Simulation summary

Q: What does HSE06 give for Sn on B's site beside Cl on N's site in free-standing monolayer h-BN?
A: The most stable charge with Fermi level in mid gap is 0.00 e, the highest stable charge is 1 e and the lowest stable charge is -1 e.

Task: estimate the HSE06 result for interstitial H complexed with a vacant O site in α-aluminum(III) oxide (charge 0, spin 1/2, about C1 symmetry, nucleus: O with 4 Al at 1.80 to 2.02 Å, 2.02 Å from the atom with the most spin) (remark: this charge is never the stable one).
Answer: principal ¹⁷O hyperfine value (smallest in size) -119 MHz, principal ¹⁷O hyperfine value (middle in size) -120 MHz, principal ¹⁷O hyperfine value (largest in size) -152 MHz and core-polarization part of the isotropic ¹⁷O hyperfine coupling 6.66 MHz